Simulation summary

formula, symmetry, system, functional, result
lanthanum yttrium gold silicide (LaYAuSi3), "Fmmm, #69", -, r2SCAN, lattice constant a 8.211 Å; lattice constant b 8.661 Å; lattice constant c 14.30 Å
tetragonal perovskite strontium hafnium oxide, -, "substitutional sodium on the strontium site, substituted fraction x = 1/6", r2SCAN, lattice constant a 5.743 Å; lattice constant c 8.286 Å; change in volume per atom -0.096 %